First-principles data

ωB97M-V/SMD//B3LYP-D4 predicts that the aqueous cleavage of the Si-Si bond of SiH(OSiH3)(SiH3)-SiH3 (a cluster model of silicon's native oxide) by NH2O⁻ (3 further explicit waters, etchant at 1 mol/L, associative path) (remark: this method missed its lab check) has a Gibbs energy of the first transition state relative to the separated reactants (Si-O forms and H transfer, 25 °C) of 14.2 kJ/mol, a Gibbs energy of the first intermediate relative to the separated reactants (adduct, 25 °C) of -24.1 kJ/mol, a Gibbs energy of the second transition state relative to the separated reactants (Si-Si breaks, 25 °C) of 24.4 kJ/mol, a Gibbs energy of the second intermediate relative to the separated reactants (with the bond broken and a new group on the center, 25 °C) of 3.1 kJ/mol, a Gibbs energy of the third transition state relative to the separated reactants (H transfer, 25 °C) of 31.2 kJ/mol and a Gibbs energy of the product complex relative to the separated reactants (25 °C) of -115.2 kJ/mol.
HSE06 at r2SCAN's lattice predicts that interstitial H next to interstitial H in zinc-blende InP (F-43m) (charge 0, D2d symmetry, local vibrational mode: the highest of 3, mainly a stretch of H-H) has a harmonic wavenumber (64-site cell, one k-point) of 4167 cm-1.
DFT-HSE06 predicts that lead at the silicon position in β-trisilicon tetranitride (charge -1, spin 1/2, about Cs symmetry, nucleus: Si with 4 N at 1.70 to 1.73 Å, 5.89 Å from the atom with the most spin, mean of 2 alike) (remark: this charge is never the stable one) has a net spin on the atom (in its Voronoi cell) of 0.003 electrons, a net s spin on the atom (in its PAW sphere) of 0.001 electrons and a net p spin on the atom (in its PAW sphere) of 0.001 electrons.
G0W0@ωB97X-D3(BJ)//ωB97X-D3(BJ) predicts that gaseous GeCl3(O2CH) (name: trichloro(formato)germane) has a binding energy of occupied level 1 (counted from the highest, with levels of like energy grouped) of 11.7 eV, a binding energy of occupied level 2 (counted from the highest, with levels of like energy grouped) of 12.4 eV, a binding energy of occupied level 3 (counted from the highest, with levels of like energy grouped) of 12.5 eV, a binding energy of occupied level 4 (counted from the highest, with levels of like energy grouped) of 12.8 eV, a binding energy of occupied level 5 (counted from the highest, with levels of like energy grouped) of 13.0 eV and a binding energy of occupied level 6 (counted from the highest, with levels of like energy grouped) of 13.0 eV.
rev-vdW-DF2 on r2SCAN+rVV10 geometries gives the reaction Si-Si + H2S → Si-SH + H-Si of one molecule with one Si-Si bond in Si₄₀C₄₄H₆₀ model of a-SiC:H at 42 at% H (at one 2.31 Å bond picked as typical, with the attacked Si bonded to 1 H, 2 C and 1 Si, and the leaving Si to 2 C and 2 Si at angles of 103°, 113° and 114° to the bond) (remark: not checked against measurements; the glass is a bond-switching model) an energy of the molecule beside the bond before it reacts (relative to the free gas and the empty glass) of 0.36 eV.
PBE0-D3(BJ)//ωB97X-D3(BJ) predicts that the gas-phase protolysis Pt(CH3)(cod)I + HI → Pt(cod)I2 + CH4 (cod: 1,5-cyclooctadiene) (remark: the same calculation in ωB97M-V missed its lab check on activation energies) has an activation enthalpy at 298 K (from separated reactants, singlet path) of 37.8 kJ/mol.
r2SCAN on r2SCAN+rVV10 geometries predicts that an N atom (bonded to 2 C and Si, and to Al of the surface; N-C 1.50 Å, N-Si 1.82 Å, N-surface Al 2.10 Å) of intact adsorbed SiMe2(NMe2)2 on amorphous Al2O3 with 7.2 F per nm² (coverage 0.90 per nm²) (remark: one small patch, and a learned potential made the glass; the surface is metastable, as it has a lower form) has a Bader charge of N (ground state) of -1.54 e, a Bader charge of N (with the core hole, counting its charge) of -1.33 e and an adsorbate's gain of Bader electrons with the core hole (which overstates the charge transfer) of 0.11.
r2SCAN+rVV10 predicts that Y-doped rutile TiO₂ with 2 Y replacing Ti and 1 O vacancy per 8 formula units (lowest arrangement found, (110) film clamped to the lattice of MoO2, space group P1, the ideal rutile cell's axes a ≤ b) (remark: not checked against measurements; the rutile cell is partly reconstructed; an anion lies between two sites, so this means little; functionals give different space groups; for one orientation of the dopants; the film keeps a shear from its dopants' order; undoped rutile TiO2 comes out much too soft; includes local shifts around the defects) has an ionic polarization from formal charges of 29.5 μC/cm².
B3LYP-D4/C-PCM predicts that the second transition state in the aqueous cleavage of the Si-O bond of Si(OH)3-OAs(OH)2 (a cluster model of arsenic-doped oxide) by HF with H3PO4 (3 further explicit waters, etchant at 1 mol/L, its parts already together, associative path; at this point: H transfer) has a Si-O distance (bond to the leaving group) of 1.812 Å and a magnitude of the imaginary frequency of 696 cm-1.
PBEsol + harmonic transition-state theory on rescaled r2SCAN geometries and vibrations predicts that nitrogen diffusing interstitially in pentatitanium trisilicide (No. 193) (in the fastest direction, along [001]) (remark: not checked against measurements) has a log10 of the diffusivity in m²/s (100 °C) of -50.2, a log10 of the diffusivity in m²/s (400 °C) of -30.6, a log10 of the diffusivity in m²/s (800 °C) of -21.5, an activation energy of diffusion (Arrhenius slope at 400 °C) of 3.25 eV and a log10 of the diffusion prefactor D0 in m²/s (400 °C) of -6.3.
PBEsol ΔSCF on r2SCAN+rVV10 geometries predicts that a C atom (in C2H5Al; bonded to 3 H and C) of reacted AlEt3 (split into C2H5Al (on Pd) and 2 × C2H5 (on Pd)) on uncovered (111) face of palladium (coverage 0.95 per nm²) (remark: not checked against measurements; other products may be lower; a charge-transfer final state, so the main line may lie higher) has a core-level C 1s binding-energy shift (relative to C bonded to 3 H and C in gaseous AlEt3, after adding the adsorbate-free surface's work function) of -0.50 eV.
DFT-HSE06 predicts that a vacancy of Zr in ZrSiO4 (I41/amd) (charge -1, spin 1/2, about C1 symmetry, nucleus: Si with 4 O at 1.63 Å, 3.47 Å from the atom with the most spin) (remark: this charge is never the stable one; the state is in doubt; the isotropic part lacks core polarization) has an isotropic ²⁹Si hyperfine coupling a of 1.05 MHz and an axial ²⁹Si hyperfine coupling b (A∥ = a + 2b) of -0.37 MHz.
LC-ωPBE-D3(BJ)/SMD//B3LYP-D4 gives aqueous-phase Si–Br bond breaking induced by the OH⁻ ion in Si(SiH₃)₃–Br (model cluster for halogen-etched silicon) (2 further explicit waters, etchant at 1 mol/L, direct path with no adduct) (remark: this method missed its lab check) a Gibbs energy of the reactant complex relative to the separated reactants (25 °C) of 33.4 kJ/mol and a Gibbs energy of the product complex relative to the separated reactants (25 °C) of -88.3 kJ/mol.
ωB97X-D3(BJ) predicts that the reactant adduct in the vapor-phase protolysis step MoCl₃F₂ + HF → MoCl₂F₃ + HCl (doublet) has an entropy at 298 K and 1 bar relative to the separated reactants of -126.4 J/(mol K), a total Hirshfeld charge on the first reactant's atoms of -0.11 e and a net spin population on the first reactant's atoms of 0.99.
DD-r2SCAN gives nitrogen at an interstitial site in ordered Hf₀.₅Zr₀.₅O₂ (No. 7) (net spin 1 μB at charge -2 and 0 μB at charge -3) (remark: one charge is never the lowest (negative U); the same atoms are lower as another defect; such barriers missed their lab check, and real ones can be far lower) a classical capture barrier from the configuration-coordinate curves (electron capture at charge -2) of 0.34 eV and a Marcus capture barrier (electron capture at charge -2) of 0.37 eV.
HISS gives Sn_Ga near the a-HfO₂/a-InGaZnO₄ interface (1.2 Å into the amorphous InGaZnO4 from interface 1) (remark: one site in one model; a metastable level in HSE06; the glass itself may hold the carrier; includes a wider rearrangement of the stack; the same calculation in HSE06 missed its lab check) a transition level above valence band of amorphous InGaZnO4 (0/-1) of 2.91 eV.
B2GP-PLYP-D3(BJ)//ωB97X-D3(BJ) predicts that the gas-phase dissociative ionization e⁻ + Mo(vtms)(CO)5 → Mo(CO)5⁺ + SiMe3(vinyl) + 2 e⁻ (vtms: vinyltrimethylsilane) (remark: not checked against measurements) has a thermochemical threshold energy at 0 K of 9.80 eV.
BEEF-vdW on rev-vdW-DF2 geometries predicts that an ordered monolayer of the phosphonic acid C11H23O3P (R-PO(OH)2 → RPO3H* + ½ H2, R = undec-10-enyl) on clean Cu(100) single-crystal surface (3.94 molecules per nm², 1 per cell) (remark: this kind of calculation missed its lab check; such changes were mostly too negative) has a change in work function on coating of -0.92 eV.
DFT-r2SCAN gives indium monoarsenide (No. 216) (in uniaxial strain normal to (100), lateral lattice held) a longitudinal modulus (at small strain) of 82 GPa.
HSE06-D3(BJ)//r2SCAN+rVV10 gives the ligand transfer F* + SiHCl(CH3)2 → Cl* + SiHF(CH3)2, which hands Cl to a top Al atom (originally bonded to 5 F) on α-AlF₃ (112̄0) (1.39 nm² cell) (remark: not checked against measurements) an energy of the most strongly bound state found (relative to the separated reactants) of -1.48 eV.
HISS gives interstitial C near the interface of Al2O3 on 4H-SiC(0001) (0.6 Å into the amorphous Al2O3 from interface 2, the C face, (000-1), of 4H-SiC against Al2O3, bonded to 1 C + 1 O at charge +2, bonded to 1 Al + 1 C + 1 O at charge -4) (remark: one site in one model; a metastable level in HSE06; the glass itself may hold the carrier; includes a wider rearrangement of the stack; the same calculation in HSE06 missed its lab check) a transition level above valence band of 4H-SiC (0/-1) of 3.25 eV.
HSE06-D3(BJ)//r2SCAN+rVV10 predicts that the etch reaction SnF4(s) + 4 H2O(g) → Sn(OH)4(g) + 4 HF(g) of solid SnF₄ (I4/mmm) (remark: only r2SCAN+rVV10 has a lab check's verdict) has an overall reaction energy per atom removed of 2.74 eV.
PBEsol ΔSCF on r2SCAN+rVV10 geometries gives a Cl atom (in Cl3Zr; bonded to Zr) of the adsorbed product of the step O-H* + ZrCl4 → O-ZrCl3* + HCl on hexagonal La₂O₃(0001) hydroxylated to 10.0 OH groups/nm² (coverage 0.83 per nm²) (remark: its lab check passed, but had no case like this; one of several forms of this termination; the surface is metastable, as it has a lower form; the product may have lower forms; a little less sure, as it converged slowly) a core-level Cl 2p3/2 binding energy (from the vacuum level of the adsorbate-free surface, calibrated to one measured line) of 201.93 eV.
DD-PBE0 on HSE06 geometries predicts that vanadium at the hafnium position in monoclinic hafnium(IV) oxide (charge 0, spin 1/2, about C1 symmetry, nucleus: V with 7 O at 1.84 to 2.34 Å, part of the defect and with the most spin) (remark: transition-metal guests' couplings missed their lab check; the orbital term is left out, and may be large) has an isotropic ⁵¹V hyperfine coupling a of -131 MHz and an axial ⁵¹V hyperfine coupling b (A∥ = a + 2b) of 98.6 MHz.
rev-vdW-DF2 predicts that CH₃ on Co/Si-terminated CoSi(100) with 8.5 preadsorbed Cl atoms/nm² (1.17 nm² cell) (remark: the surface itself rearranges) has a shortest bond from adsorbate C to surface Si of 1.90 Å and a longest C-H bond length within the adsorbate of 1.10 Å.
DFT-r2SCAN predicts that Mn-doped wurtzite ZnO with Mn on 4.17% of cation sites (stress-free, one quasi-random Zn46Mn2O48 cell) (remark: not checked against measurements; the gap is narrow, which makes responses unsure) has a longitudinal sound speed along c at open circuit of 6.46 km/s.
RPBE on rescaled rev-vdW-DF2 geometries gives outward diffusion of B at the ferromagnetic Ni(111) surface (2.1 B atoms/nm², from its most stable site 2.15 to 4.3 Å deep to that up to 2.15 Å deep) (remark: not checked against measurements) an overall barrier (without zero-point energy) of 1.42 eV.
RPBE//rev-vdW-DF2 gives the reaction SiH4* → SiH3* + H* on Si-terminated TaSi2(10-12) precovered with 3.9 N(CH3)2 per nm² (1.53 nm² cell) (remark: the layer rearranges into a higher form than its reference, and a lower one may exist; the reactant is unbound in this method, so this means little) an activation barrier from the adsorbed reactant of 0.06 eV.
DFT-r2SCAN gives an In atom (with a share of the trapped electrons; neighbours O at 2.18, 2.22, 2.37 and 2.41 Å; nearest metal Zn at 2.70 Å; 1.45 Å from the defect) at an O vacancy with one H 3.0 Å away (charge -1; as H on metal; the missing O was bonded to 1 In and 2 Zn; the metals nearest to the vacant site are In at 1.5 Å, Zn at 1.7 Å, Zn at 2.6 Å, Ga at 3.1 Å and Zn at 3.1 Å) in amorphous In-Ga-Zn oxide (In:Ga:Zn = 1:1:4) (remark: not checked against measurements; a learned potential made the glass; metals trap two of the electrons, and in HSE06 such forms are almost never as stable as charge +1; without the cell's charged background, about 0.2 eV higher per unit of positive charge; with the core hole its sign may differ) an initial-state In 1s binding-energy shift (relative to its element's mean in the defect-free film) of 0.39 eV and an initial-state In 1s binding-energy shift (relative to the same atom without the defect) of 0.48 eV.
r2SCAN ΔSCF on r2SCAN+rVV10 geometries predicts that a surface O atom (bonded to H and Zn, and to Ga of the adsorbate; 0.6 Å above the adsorbate-free surface's top heavy atom) beside the adsorbed product of the step O-Ga(NMe2)2* + H2O → O-Ga(NMe2)(OH)* + HNMe2 (earlier: Ga(NMe2)3 monomer binds at O-H and loses NMe2 as HNMe2) on hydroxylated wurtzite ZnO(0001), with 5.6 bridging OH per nm² (coverage 0.92 per nm²) (remark: its lab check passed, but had no case like this; the slab has an unscreened polarization field; the slab's own field lowers the top's lines by roughly 0.2 eV against the substrate's; the product may have lower forms) has a core-level O 1s binding energy (from the vacuum level of the adsorbate-free surface, calibrated to one measured line) of 535.15 eV, a core-level O 1s binding-energy shift (relative to the substrate's own line) of 1.88 eV and an initial-state part of the O 1s shift (relative to the substrate's own line) of 0.51 eV.
DFT-PBEsol predicts that an isolated Ta adatom on Zr(0001) has a distance to the nearest Zr atom (at the easiest hop's saddle) of 2.51 Å, a height above the clean surface's outermost atom (at the easiest hop's saddle) of 1.76 Å and a magnitude of its Hirshfeld spin moment (at the easiest hop's saddle) of 0.92 μB.
DFT-r2SCAN gives a Zn atom (bonded to 5 O; to 4 O without the defect; 2.56 Å from the defect) at interstitial H (charge -1; as a hydroxyl; nearest metals Zn at 2.6 Å, Zn at 2.6 Å, In at 2.6 Å, In at 2.6 Å and Ga at 2.7 Å) in amorphous InGaZnO_x (In/Ga/Zn molar ratio 5/1/3) (remark: such values missed their lab check; a learned potential made the glass; metals trap two of the electrons, and in HSE06 such forms are almost never as stable as charge +1; includes a lasting rearrangement of the glass) a quadrupole coupling C_Q of ⁶⁷Zn of 11.6 MHz and a field-gradient asymmetry η of 0.82.